Calculated properties

With DFT-PBEsol, we obtain for YMg2 [Fd-3m, no. 227] a theoretical density of 3.007 g cm⁻³, a mean nearest-neighbor separation of 3.167 Å, a unit cell dimension a of 8.469 Å and a mean distance between the yttrium site and the 16 closest atoms of 3.550 Å.

Calculations on YScO3 [P3m1] with DFT-PBE yield a theoretical density of 4.794 g cm⁻³, a mean nearest-neighbor separation of 2.172 Å, a unit cell dimension a of 3.543 Å, a length of lattice vector c of 5.794 Å and a mean distance between the scandium site and the 7 closest atoms of 2.298 Å. Experiment gives YScO3 (perovskite, Pnma) a density of 4.931 g/cm³ (from unit-cell volume).